Simulation summary

formula, space group, system, functional, remark, E_form [eV per atom]
trigonal IrNiCu, P3m1, -, PBE, -, 0.06
SnGeRhVS6, -, sheet, optB86b-vdW, doubtful: it includes the strain energy of another functional's geometry, -0.51
HfNb3Al2C2, P3m1, -, r2SCAN+rVV10, doubtful: it includes the strain energy of another functional's geometry, -0.68
trigonal W2Se3Te, P3m1, -, r2SCAN+rVV10, doubtful: it includes the strain energy of another functional's geometry, -0.44
trigonal SnSi2C3, P3m1, -, LDA, doubtful: it includes the strain energy of another functional's geometry, 0.63
GeSi3C3Sn, P3m1, -, PBEsol, -, 0.31
rhombohedral TaNbW5Mo, R3m, -, LAK, doubtful: it includes the strain energy of another functional's geometry, -0.04
trigonal InGaSbAs, P3m1, -, PBEsol, -, -0.08